Computed values

Crystal & Symmetry & Case & Method & Remark & Result & experiment \\
\hline
HfSSe & P$\bar{6}$m2, #187 & neutral interstitial S (S$_{\mathrm{i}}$), 24-atom simulation cell, with respect to the elemental phases & rev-vdW-DF2 & doubtful: it includes the strain energy of another functional's geometry & E$_{f}$ 0.16 eV & - \\
(001)-oriented rock-salt hafnium(III) nitride surface & - & 4.5 Å slab & PBE & - & vacuum work function 2.65 eV & HfN (Fm-3m): work function 3.7 eV \\
(0001)-oriented Ni$_{2}$Co surface & P$\bar{3}$m1, #164 & 18.0 Å slab & PBEsol & - & vacuum work function 5.03 eV & - \\
(100)-oriented Al$_{3}$Ga$_{2}$P$_{2}$As$_{3}$ surface & Imm2, #44 & 6.0 Å slab & HSE06@PBE & - & calculated energy gap 1.01 eV & - \\
PbAl$_{2}$O$_{4}$ (lead aluminate) & Ama2, #40 & Ge dopant on an Al site (Ge$_{\mathrm{Al}}$), 1 out of 12 & RPBE & doubtful: it includes the strain energy of another functional's geometry & substitution energy 5.70 eV & - \\
AlGa$_{4}$P$_{5}$ & Imm2, #44 & - & r2SCAN & - & a 3.860 Å; b lattice parameter 19.30 Å; length of lattice vector c 5.456 Å; calculated density 3.765 g/cm3; ⟨d$_{NN}$⟩ 2.361 Å; smallest interatomic separation 2.360 Å & - \\
KCsCl$_{2}$ & P4/mmm, #123 & - & PBE & - & Γ-point frequency of the computational cell's topmost phonon branch 137.2 1/cm; mixing energy relative to KCl and CsCl in the Fm$\bar{3}$m structure 36.91 meV per atom & - \\
NaBaP$_{6}$ & Cm, #8 & Ta dopant on a Na site (Ta$_{\mathrm{Na}}$), 1 out of 4 & r2SCAN & - & electronic density of states near the Fermi level (within about 0.4 eV) 0.245 states/eV per atom & - \\
Zr$_{2}$S$_{3}$Te & P3m1, #156 & neutral Te vacancy (V$_{\mathrm{Te}}$), 24-atom simulation cell, with respect to the elemental phases & optB88-vdW & doubtful: it includes the strain energy of another functional's geometry & E$_{f}$ 2.47 eV & - \\
TeSe$_{7}$ & Pm$\bar{3}$m, #221 & - & LDA & - & electronic density of states near the Fermi level (within about 0.4 eV) 0.525 states/eV per atom & - \\
MgCrO4 & I41/amd & (110) surface, 4.7 Å film & r2SCAN & doubtful & surface energy 0.67 J m-2 & - \\
(110)-oriented LiInO surface & P4/mmm, #123 & 10.4 Å slab & PBE & - & electronic density of states near the Fermi level (within about 0.2 eV) 0.171 states/eV per atom & - \\
MgNaAs & P4/nmm, #129 & neutral interstitial As (As$_{\mathrm{i}}$), 24-atom supercell at -2.4% (001) epitaxial strain & revPBE+D3(BJ) & doubtful & net magnetic moment of the simulation cell (spin only) 0.098 μB; max. atomic spin moment m$_{s}$ 0.043 μB & - \\
(11$\bar{2}$0)-oriented MoHfN$_{2}$ surface & P$\bar{6}$m2, #187 & 3.6 Å slab & PBE & doubtful: it includes the strain energy of another functional's geometry & surface energy 1.38 J m-2 & - \\
(10$\bar{1}$0)-oriented dhcp aluminium surface & P6$_{3}$/mmc, #194 & 9.9 Å slab & LDA & - & surface energy 1.10 J m-2 & Al (Fm-3m): mean surface energy 1.12 J/m² \\
In$_{3}$TlCdAs$_{4}$Se & R3m, #160 & - & MACE-MPA-0+D3(BJ) (machine-learned potential) & - & bulk modulus K 54 GPa & - \\